DFT results

compound & symmetry & theory & density of states N(E) averaged over approximately E_F ± 0.2 eV [states/eV per atom] \\
\hline
AlIn₃NSb₃ & P3m1 & rev-vdW-DF2 & 0.190 \\